| crystal | symmetry | case | method | remark | smallest-magnitude principal value of A(¹⁸³W) [MHz] | ¹⁸³W hyperfine tensor principal value of intermediate magnitude [MHz] | largest-magnitude ¹⁸³W HFC principal component [MHz] |
|---|---|---|---|---|---|---|---|
| HZO | Pc, #7 | tungsten-for-hafnium substitution adjacent to a vacant zirconium site, polar orthorhombic phase, Hf and Zr in alternate (001) planes, charge -3, spin 1/2, about C1 symmetry, nucleus: W with 7 O at 1.77 to 2.50 Å, part of the defect and with the most spin | DFT-HSE06 | transition-metal guests' couplings missed their lab check; much of the isotropic part may be the PAW potential's error; the PAW potential made test molecules' isotropic parts too large; the orbital term is left out, and may be large; the isotropic part lacks core polarization; in a test radical the isotropic part was over 25% off the all-electron value | -122 | -137 | -229 |